Calculated properties

compound  symmetry  system  method  (+2/+1) level relative to the valence band maximum [eV]  (+2/+1) level's depth below the conduction band minimum [eV]  (+1/0) level relative to the valence band maximum [eV]  (+1/0) level's depth below the conduction band minimum [eV]  (0/-1) level relative to the valence band maximum [eV]  (0/-1) level's depth below the conduction band minimum [eV]
ordered Ga0.5Al0.5P  R3m  P-on-Al antisite defect (P_Al)  HSE06  1.26  1.01  1.39  0.87  2.19  0.07